First-principles data

compound	symmetry	case	functional	remark	result
CO₂* → CO* + O* on Ir(111) at a CO precoverage of 7.8 nm⁻²	-	1.03 nm² cell	harmonic transition-state theory on RPBE//rev-vdW-DF2	the layer rearranges into a higher form than its reference, and a lower one may exist; the reactant is unbound in this method, so this means little	log10 of the rate constant of the forward reaction in s⁻¹ at 200 °C -7.7; log10 of the rate constant of the forward reaction in s⁻¹ at 300 °C -4.4; log10 of the rate constant of the forward reaction in s⁻¹ at 400 °C -2.1
gaseous RuBr(CO)2	-	name: bromodicarbonylruthenium	binary-encounter-Bethe (BEB) theory on G0W0 levels//ωB97X-D3(BJ)	not checked against measurements	k_iz (Maxwellian, T_e = 2 eV) 5.5e-16 m³/s; k_iz (Maxwellian, T_e = 3 eV) 4.1e-15 m³/s; k_iz (Maxwellian, T_e = 5 eV) 2.4e-14 m³/s; k_iz (Maxwellian, T_e = 10 eV) 1.1e-13 m³/s
SiHCl₃ on fluorinated bixbyite Y₂O₃(111) (3.1 bridging F/nm²)	-	coverage 0.52 per nm², intact	r2SCAN+rVV10	at best metastable, as a reacted form is lower in r2SCAN+rVV10	substrate deformation energy E_def,sub 1.47 eV; adsorbate deformation energy 3.32 eV; interaction energy of adsorbate and substrate frozen in their adsorbed geometries -6.79 eV; nonlocal dispersion component of E_ads -0.41 eV; ΔZPE of adsorption 0.03 eV; largest harmonic wavenumber of the adsorbed species 2288 cm⁻¹
bare TiN(100)	-	surface Ti atom (bonded to 5 N, and to C of the adsorbate; 0.1 Å above the adsorbate-free surface's top heavy atom) beside the adsorbed product of the step GaMe3 → GaMe2* + Me*, coverage 0.86 per nm²	PBEsol ΔSCF on r2SCAN+rVV10 geometries	its lab check passed, but had no case like this; the program warned about the relaxation's electronic state; the product may have lower forms	Ti 2p3/2 BE shift from the substrate signal 0.27 eV
nonpolar orthorhombic HfO₂ (space group Pbcn) containing uncompensated V_O on 3.12% of the O sites	-	clamped to the polar phase's (111) plane at +2% biaxial strain, in its own lowest orientation, Hf32O62 cell	GGA-PBEsol	not checked against measurements	short lattice constant of the pseudocubic cell 4.993 angstrom; intermediate pseudocubic lattice parameter 5.161 angstrom; maximum pseudocubic lattice parameter 5.517 angstrom
TiC	Fm-3m	Ga migration by the vacancy mechanism, on C's site, paired with a vacancy of C	RPBE on r2SCAN geometries	not checked against measurements	solute–vacancy binding enthalpy at 0 K (positive when the pair is bound) 0.08 eV
2H-molybdenum disulphide	-	oxygen-titanium pair (O(S)–Ti(Mo)), 2H polytype, at the measured lattice, charge -2, Cs symmetry, local vibrational mode: the 2nd highest of 3	GGA-PBEsol	may lie within the host's longitudinal optical band	harmonic vibrational frequency 491 cm⁻¹
H-covered AlN(0001)	-	reaction AlCH3(g) → AlCH3* (adsorption of a growth species), H on three top atoms in four, 1.00 nm² cell	HSE06-D3(BJ)//r2SCAN+rVV10	not checked against measurements	E_ad (< 0 for a bound adsorbate) -3.43 eV
dinickel silicide	Pnma	P at a vacancy trap on the Si sublattice	PBEsol on rescaled r2SCAN geometries	not checked against measurements; the lowest interstitial has a host atom off its site, which may take a high barrier to reach; in the undisturbed crystal it would dissolve less, bind to vacancies more strongly and perhaps move faster	common logarithm of the vacancy content per matrix atom that puts half of the P in P–vacancy complexes at 100 °C -69.2; common logarithm of the vacancy content per matrix atom that puts half of the P in P–vacancy complexes at 400 °C -38.7; common logarithm of the vacancy content per matrix atom that puts half of the P in P–vacancy complexes at 800 °C -24.5
regular Si-O bond near the interface of nitrided SiO₂ on Si(001)	-	0.9 Å into the amorphous SiO2 from interface 1, total charge 0, reaction: among the atoms of Si-O + H2O, a step that breaks O-H and forms Si-O and O-H	RPBE	one path at one site in one model; not checked against measurements	final-state energy relative to the isolated neutral site and gas-phase H₂O 2.00 eV
amorphous Si3N4 with 4.3 NH2 and 4.3 NH per nm²	-	etch step (*N)SiF3 + HF(g) + NH3(g) → *NH + NH3(g) + SiF4(g) (HF breaking the last Si-N back bond, with NH3 as the proton's relay; once the site has reacted with 2 HF), at the Si that starts bonded to F at 1.57, F at 1.58, F at 1.59 and N at 1.68 Å, whose 1.68 Å bond breaks, 1.16 nm² cell	HSE06-D3(BJ)//r2SCAN+rVV10	its edge-sharing tetrahedra may be unusually reactive; one patch of a glass that a learned potential made; one site of one small amorphous model; the reference surface relaxed to a lower form; the surface is metastable, as it has a lower form	theoretical band gap E_g of the thin slab after reaction (surface states included, any gas-phase product removed) 4.64 eV; highest occupied orbital energy ε_HOMO of the slab relative to E_vac (post-step, any volatile product removed) -5.45 eV; vacuum-aligned lowest unoccupied level of the product slab, free of gaseous products -0.81 eV
Nb_4 on fully CH₃-terminated Si(111) (one CH₃ on each top Si atom)	-	unreacted with the surface	HSE06+D3(BJ)//r2SCAN+rVV10	the same calculation in r2SCAN+rVV10 missed its lab check; may include a change of the surface itself; rests on an intact structure that is metastable against reacting with the surface	energy of the non-flat (heaped or upright) geometry referenced to the flat-lying geometry -0.04 eV
amorphous oxide of Ga and Zn in the atomic ratio 1:1	-	Zn atom (bonded to 4 O; 3.43 Å from the defect) at interstitial H (charge +1; as a hydroxyl; nearest metals Zn at 2.2 Å, Ga at 2.3 Å, Zn at 2.4 Å, Zn at 2.6 Å and Ga at 2.6 Å)	r²SCAN	not checked against measurements; a learned potential made the glass; without the cell's charged background, about 0.2 eV higher per unit of positive charge; with the core hole its sign may differ	Zn 1s XPS binding energy shift (initial-state approximation) referenced to the mean of all Zn sites in the defect-free film 0.16 eV; defect-induced initial-state shift in the Zn 1s binding energy of the same atom 0.06 eV
pre-reaction complex of the gas-phase ligand exchange RuHCl(CO)₃ + SiH₄ → RuH₂(CO)₃ + SiH₃Cl	-	singlet	PW6B95-D3(BJ)//ωB97X-D3(BJ)	not checked against measurements	enthalpy change from the free reactants at 298 K -42.2 kJ mol⁻¹
H/Si₀.₅Ge₀.₅(100)-(2×1) at a coverage of one H on each dimer atom	-	etch step (*Ge)2(*SiH)Ge• + Br2(g) → (*Ge)2(*SiH)GeBr + Br(g) (the dangling bond taking Br from Br2), 1.22 nm² cell	HSE06-D3(BJ)//r2SCAN+rVV10	its k-points omit Γ, so the gap may be too wide; one random arrangement of the alloy	theoretical thin-slab energy gap before the reaction step, taking surface states into account 1.24 eV; slab HOMO energy vs. vacuum before the reaction step -5.15 eV; slab LUMO energy vs. vacuum before the reaction step -3.92 eV
the reaction BHF2* → BF2* + H* on Rh(111)	-	-	harmonic transition-state theory on r2SCAN+rVV10//rev-vdW-DF2	the same calculation in rev-vdW-DF2 missed its lab check on barriers; no saddle, as the path falls straight to the products; the slab's lower magnetic state isn't used; a reactant or product has no intact minimum	log10 of the site-normalized backward rate constant in s⁻¹ at unit coverages, 300 °C 2.2
monoclinic zirconium dioxide	-	substitutional ruthenium on the zirconium site, charge -1, spin 1/2, about C1 symmetry, nucleus: Zr with 7 O at 2.05 to 2.27 Å, 3.17 Å from the atom with the most spin	DD-PBE0 on HSE06 geometries	hardly checked against measurements for such a metal; the isotropic part lacks core polarization	⁹¹Zr anisotropic hyperfine coupling constant b (A∥ = a + 2b) -0.74 MHz
Cu-doped Σ3 (111)[11̄0] symmetric tilt grain boundary in bcc W	-	one solute atom per 0.70 nm²	GGA-PBEsol	only its sign in r2SCAN was checked against measurements	solute-induced change in the work of separation per solute atom in the Rice-Wang model, lowest-energy site on either fracture surface (negative = embrittling) -0.54 eV
reaction MoO2(CH3C(O)CHC(CH2)O)(acac)* → MoO2(acac)* + CH3C(O)CHC(CH2)O* on Mo(111)	-	acac: acetylacetonate	harmonic transition-state theory on r2SCAN+rVV10//rev-vdW-DF2	the same calculation in rev-vdW-DF2 missed its lab check on barriers	log10 of the rate constant of the forward reaction in s⁻¹ at 400 °C 9.6
otherwise H-terminated 3C-SiC(001)-(2×1) surface	-	reaction SiHCl3(g) → SiHCl2* + Cl* (dissociative adsorption) at the two atoms of one dimer (bare Si and bare Si), 1.52 nm² cell	r2SCAN+rVV10	-	transition-state interatomic distance of the Si–Si bond made in the reaction 3.25 angstrom; TS distance between the Cl and Si atoms that become bonded 2.37 angstrom; d(Si–Cl) at the TS (bond cleaved) 2.17 angstrom; lower bound on the imaginary mode frequency at the first-order saddle point 71 cm⁻¹
hydrolysis of GeH(SiH₃)(OH)–SiH₃ (a cluster mimicking SiGe) at the Ge–Si bond promoted by H₃PO₄(aq)	-	3 further explicit waters, etchant at 1 mol/L, an alternative to the lowest path found, dissociative path	r2SCAN-D4/SMD//B3LYP-D4	this method missed its lab check; ωB97M-V's barriers for Ge and SiGe are far above those from measured etch rates	Gibbs free energy barrier at 25 °C (largest rise from the reactants or any preceding minimum) 172.9 kJ mol⁻¹
MoO₂Cl₂ adsorbed on the clean adatom–rest-atom reconstructed Ge(111)-(2×2) surface	-	coverage 0.60 per nm², intact	rev-vdW-DF2//r2SCAN+rVV10	the same calculation in r2SCAN+rVV10 missed its lab check; partly dissociated, with a bond stretched by over 18%; a bond of the surface opens	ΔE_ads (negative means binding) -0.99 eV
ordered Mg₀.₅Zn₀.₅Se	P4̄m2	substitutional manganese on the magnesium site, an ordered alloy, with the pure elements as reservoirs	rev-vdW-DF2 with HSE06 band edges	not checked against measurements	midgap formation energy 1.65 eV; defect charge state q (E_F at midgap) 0.00 e
F-terminated m-HfO₂(1̄11) (18.3 F nm⁻²)	-	reaction Hf(SCH3)2* + 2 F* → Hf vacancy + HfF2(SCH3)2(g) at a top Hf atom (originally bonded to 6 F; already out on the surface, 6.3 Å from its lattice site), in a rebuilt form of the surface, 1.31 nm² cell	r2SCAN+rVV10	not checked against measurements; includes a rearrangement of the surface; the surface has many rebuilt forms, and lower ones may exist; the surface is metastable, as it has a lower form	energy cost of releasing the etch product from the surface into the gas phase 3.59 eV